First-principles data

HSE06 on r2SCAN geometries run on amorphous In-Ga-Zn oxide (In:Ga:Zn = 1:2:1), Ga atom (bonded to 4 O; 3.66 Å from the defect) at an O vacancy (charge 0; the missing O was bonded to 1 In, 1 Ga and 1 Zn; nearest metals In at 1.3 Å, Ga at 1.7 Å, Zn at 3.2 Å, In at 3.4 Å and Zn at 3.5 Å) (remark: such values missed their lab check; a learned potential made the glass; includes a lasting rearrangement of the glass) finished: quadrupole coupling C_Q of ⁷¹Ga = 14.8 MHz
r2SCAN run on am-Ga2O3, Ga atom (bonded to 4 O; to 5 O without the defect; 2.46 Å from the defect) at interstitial H (charge +1; as a hydroxyl; nearest metals Ga at 2.4 Å, Ga at 2.5 Å, Ga at 2.7 Å, Ga at 3.0 Å and Ga at 3.5 Å) (remark: such values missed their lab check; a learned potential made the glass; includes a lasting rearrangement of the glass) finished: quadrupole coupling C_Q of ⁷¹Ga = 23.6 MHz, field-gradient asymmetry η = 0.27
HSE06 on r2SCAN geometries run on amorphous Ga-Zn oxide (Ga:Zn = 1:1), Ga atom (bonded to 4 O at 1.80 to 1.88 Å), defect-free, quenched sample 4 (remark: such values missed their lab check; a learned potential made the glass; the sign means little, as η is near 1) finished: quadrupole coupling C_Q of ⁷¹Ga = -10.3 MHz
r2SCAN run on a-InGaO (In:Ga = 1:2), Ga atom (bonded to 4 O; 3.69 Å from the defect) at an O vacancy holding two H (charge +2; as one H on metal and a hydroxyl; the missing O was bonded to 2 In and 1 Ga; nearest metals Ga at 1.9 Å, In at 2.7 Å, Ga at 3.0 Å, Ga at 3.2 Å and In at 3.4 Å) (remark: such values missed their lab check; a learned potential made the glass) finished: quadrupole coupling C_Q of ⁷¹Ga = -16.2 MHz, field-gradient asymmetry η = 0.75
LAK on r2SCAN geometries run on a-GaZnO (Ga:Zn = 5:1), Ga atom (bonded to 5 O; to 4 O without the defect; 2.36 Å from the defect) at interstitial H (charge -1; as a hydroxyl; nearest metals Ga at 2.4 Å, Ga at 2.5 Å, Ga at 2.5 Å, Ga at 2.6 Å and Zn at 2.6 Å) (remark: such values missed their lab check; a learned potential made the glass; metals trap two of the electrons; includes a lasting rearrangement of the glass) finished: quadrupole coupling C_Q of ⁷¹Ga = -22.4 MHz
LAK on r2SCAN geometries run on amorphous In-Ga oxide (In:Ga = 1:5), Ga atom (bonded to 4 O; to 5 O without the defect; 2.56 Å from the defect) at an O vacancy (charge +2; the missing O was bonded to 3 Ga; nearest metals Ga at 2.2 Å, Ga at 2.6 Å, Ga at 2.9 Å, Ga at 3.1 Å and Ga at 3.1 Å) (remark: such values missed their lab check; a learned potential made the glass) finished: quadrupole coupling C_Q of ⁷¹Ga = -19.9 MHz
HSE06 on r2SCAN geometries run on amorphous In-Ga-Zn oxide (In:Ga:Zn = 3:2:1), Ga atom (bonded to 4 O; 3.56 Å from the defect) at an O vacancy (charge +2; the missing O was bonded to 1 In, 1 Ga and 1 Zn; nearest metals Ga at 2.2 Å, In at 2.5 Å, Zn at 2.6 Å, In at 3.1 Å and Ga at 3.5 Å) (remark: such values missed their lab check; a learned potential made the glass; the sign means little, as η is near 1) finished: quadrupole coupling C_Q of ⁷¹Ga = 21.5 MHz
r2SCAN run on amorphous In-Ga-Zn-O (In:Ga:Zn = 1:4:1), Ga atom (neighbours O at 1.85, 1.95, 1.97 and 2.22 Å; H at 1.57 Å; nearest metal Ga at 3.10 Å; 1.57 Å from the defect) at interstitial H (charge -1; as H on metal; nearest metals Ga at 1.6 Å, Zn at 2.4 Å, Ga at 2.8 Å, Zn at 2.9 Å and Ga at 3.0 Å) (remark: such values missed their lab check; a learned potential made the glass; usually not the lowest form at this charge) finished: quadrupole coupling C_Q of ⁷¹Ga = -26.5 MHz, field-gradient asymmetry η = 0.34
LAK on r2SCAN geometries run on a-GaZnO (Ga:Zn = 2:1), Ga atom (bonded to 4 O; to 5 O without the defect; 3.33 Å from the defect) at interstitial H (charge -1; as a hydroxyl; nearest metals Ga at 2.4 Å, Zn at 2.5 Å, Zn at 3.1 Å, Ga at 3.1 Å and Zn at 3.2 Å) (remark: such values missed their lab check; a learned potential made the glass; it may ionize in a larger cell; metals trap two of the electrons; the sign means little, as η is near 1) finished: quadrupole coupling C_Q of ⁷¹Ga = 5.3 MHz
LAK on r2SCAN geometries run on a-InGaO (In:Ga = 1:1), Ga atom (bonded to 4 O; 3.73 Å from the defect) at an O vacancy holding one H (charge -1; as H on metal; the missing O was bonded to 1 In and 2 Ga; nearest metals Ga at 1.6 Å, Ga at 1.6 Å, In at 2.3 Å, In at 3.4 Å and Ga at 3.6 Å) (remark: such values missed their lab check; a learned potential made the glass; metals trap two of the electrons, and in HSE06 such forms are almost never as stable as charge +1) finished: quadrupole coupling C_Q of ⁷¹Ga = 22.9 MHz